Simulation summary

r²SCAN+rVV10 gives the (11-1) face of monoclinic Bi2O3 a surface energy per unit area of 0.52 J m⁻².

r2SCAN gives the (102) face of InY2 (Pnma) a surface energy per unit area of 1.13 J m⁻².

r2SCAN gives the (101) surface of Gd3Zn11 (Immm) a surface energy per unit area of 1.34 J m⁻².

r2SCAN predicts that the (20-1) face of Au2In3La (C2/m) (remark: perhaps lowered by a distortion) has a surface energy per unit area of 0.85 J m⁻².